Simulation summary

Compound & Symmetry & System & Theory & Remark & Result \\
\hline
ordered NbMoS2.5Se1.5 & P3m1 & Sb_Se defect (site 3 of 3), 16.7% Sb & PBE+D3(BJ) & - & density of electronic states g(E) within roughly 0.4 eV on either side of the Fermi level 0.368 states/eV per atom \\
Ir3Pa & P4/mmm & neutral Ir_Pa defect, under +2.4% of biaxial strain in the (001) plane, 32-atom cell & AM05 & - & density of electronic states g(E) within roughly 0.4 eV on either side of the Fermi level 0.759 states/eV per atom \\
ordered Mg0.5CdZn0.5CoO3 & Cm & - & PBE & doubtful & density of electronic states g(E) within roughly 0.4 eV on either side of the Fermi level 0.335 states/eV per atom \\
TaMoC2 & P-6m2 & - & PBEsol & - & density of electronic states g(E) within roughly 0.4 eV on either side of the Fermi level 0.510 states/eV per atom \\
CSi5 & P-6m2 & Sb_Si defect (site 5 of 5), 1 in 30 & AM05 & - & density of electronic states g(E) within roughly 0.4 eV on either side of the Fermi level 0.171 states/eV per atom \\
MoSTe3V & P3m1 & - & rVV10 & - & density of electronic states g(E) within roughly 0.4 eV on either side of the Fermi level 0.353 states/eV per atom; degree of spin polarisation around E_F -15.99 %; largest single-site spin moment (m_max) 0.879 μ_B \\
Al5W3 & Pmmm & Cd_Al defect (site 3 of 4), 5% Cd & r2SCAN & - & density of electronic states g(E) within roughly 0.4 eV on either side of the Fermi level 0.518 states/eV per atom \\
FeNi4 & C2/m & - & PBE & - & density of electronic states g(E) within roughly 0.4 eV on either side of the Fermi level 1.163 states/eV per atom; degree of spin polarisation around E_F -61.68 %; largest single-site spin moment (m_max) 2.797 μ_B \\